compound & symmetry & method & calculated smallest direct gap from G0W0 with spin-orbit coupling [eV] & calculated energy of the minimum direct gap above Eg in G₀W₀ with SO coupling [eV] \\
\hline
calcium tetrafluoroborate & P4/nnc, tetragonal & G0W0 from r2SCAN & 13.67 & 0.00 \\
Be3Ga8GeSi2B2As16 & P1 & G0W0 from r2SCAN (with r2SCAN's spin-orbit coupling added) & 1.47 & 0.00 \\
Cd4Pb3Te5F4 & P-4m2, tetragonal & G0W0 from r2SCAN (with r2SCAN's spin-orbit coupling added) & 1.93 & 0.08 \\
CsRb2YNb2O8 & P-3m1 & G0W0 from r2SCAN (with r2SCAN's spin-orbit coupling added) & 6.99 & 0.08 \\
SnGa4ZnBeGeP8 & P-42m, tetragonal & G0W0 from r2SCAN (with r2SCAN's spin-orbit coupling added) & 1.67 & 0.08 \\
Mg4As2O9 & P-3c1, trigonal & G0W0 from r2SCAN (with r2SCAN's spin-orbit coupling added) & 6.64 & 0.05 \\
Nb2LuRb3O8 & P-3m1, trigonal & G0W0 from r2SCAN (with r2SCAN's spin-orbit coupling added) & 6.88 & 0.05 \\
Ba2TiO4 & P6222 & G0W0 from r2SCAN (with r2SCAN's spin-orbit coupling added) & 5.09 & 0.16 \\
HP3-silicon disulfide & - & G0W0 from r2SCAN & 4.98 & 0.13 \\
HfBe2F8 & P4/nnc, tetragonal & G0W0 from r2SCAN (with r2SCAN's spin-orbit coupling added) & 11.89 & 0.00 \\
Ca2CdZnZr2Ti2O12 & P42 & G0W0 from r2SCAN (with r2SCAN's spin-orbit coupling added) & 4.67 & 0.00 \\
α-cristobalite SiO2 & P41212 & G0W0 from r2SCAN & 9.59 & 0.00 \\
corundum-type indium(III) oxide & R-3c, rhombohedral & G0W0 from r2SCAN (with r2SCAN's spin-orbit coupling added) & 3.03 & 0.04 \\
CaGeN2 & I-42d & G0W0 from r2SCAN (with r2SCAN's spin-orbit coupling added) & 4.33 & 0.00 \\